Formula & Space group & System & Theory & Theoretical E$_g$ [eV] \\
\hline
tetragonal MoZn$_2$Al & P4/mmm, #123 & shear strain of +1.5% between the [100] and [001] directions & HSE & 0.00 \\
monoclinic BaNa$_2$SnS$_2$Se$_2$ & C2, #5 & - & HSE & 3.14 \\
hexagonal CrNi$_5$ & P$\bar{6}$2m, #189 & - & HISS & 0.00 \\
Cd6Te5Se & Cm & +2.25% biaxial strain in the (010) plane & TPSSh & 1.07 \\
Ag4BrCl3 & Amm2 & - & HSEsol & 2.39 \\
B2CSe & I-42d & - & HSE & 1.59 \\
cubic CsSbF$_6$ & Fm$\bar{3}$m, #225 & - & DD-PBE0 & 13.23 \\
rhombohedral Mg$_2$Cd$_3$S$_5$ & R3m, #160 & - & r2SCAN+D4 & 2.15 \\